Zn3BeSe4 [P-43m] / r2SCAN / highest phonon frequency ω_max: 469 cm-1 / frequency of the uppermost LO branch as q → 0: 469 cm-1 / centroid of the phonon DOS: 192 cm-1 / Debye characteristic temperature from the first moment of the phonon spectrum: 367 K / widest phononic band gap: 181 cm-1 / vibrational energy at 0 K: 35.6 meV atom⁻¹
Lu15ScO24 [C2], 600 K / r2SCAN / lattice contribution to the thermal conductivity along a within one grain of size 100 nm: 3.2 W/(m K) / lattice contribution to the thermal conductivity along b within one grain of size 100 nm: 3.3 W/(m K) / single-grain lattice thermal conductivity κl (c axis, 100 nm grain): 3.3 W/(m K)